Computed values

[SevenNet-l3i5 (machine-learned potential)] Nb4Te3SSe4, sheet (remark: doubtful: the cell and its end members may not have kept one structure): mixing energy relative to isostructural NbSSe and NbTeSe sheets = -16.82 meV/atom